At the DFT-LDA level, CdAg$_2$GeTe$_2$Se$_2$ in C2 shows an energy of mixing ΔE$_{mix}$ (reference states: Ag$_2$CdGeTe$_4$ and Ag$_2$CdGeSe$_4$, both in space group I$\bar{4}$2m) of 5.126 meV atom⁻¹ and a maximum zone-centre vibrational frequency of the computational cell of 251.9 cm^-1.